Crystal  Symmetry  Case  Theory  Remark  Heat of formation [eV per atom]  measured
ordered Si1.5Ge0.5C  C2, monoclinic  -  LDA  doubtful: it includes the strain energy of another functional's geometry  0.2  -
K2SnO3  Pnma  -  r2SCAN  -  -1.8  -
CoWMo2Si8  Immm, orthorhombic  -  r2SCAN  -  -0.3  -
PbTe  P6_3/mmc, hexagonal  -  optB86b-vdW  doubtful: it includes the strain energy of another functional's geometry  -0.4  PbTe (Fm-3m): formation enthalpy -70.7 kJ/mol (298 K)
ordered ScSb3Se0.5S0.5Te5  -  two-dimensional crystal  PBE  doubtful: it includes the strain energy of another functional's geometry  -0.4  -
Mg2CdHg3S6  Cm, monoclinic  -  PBEsol  -  -0.7  -
HfSnSe4  P2/m, monoclinic  -  SevenNet-l3i5 (machine-learned potential)  doubtful: it includes the strain energy of another functional's geometry  -0.8  -
Hf2ZrS4Te2  C2/m, monoclinic  -  PBE+D3(BJ)  -  -1.4  -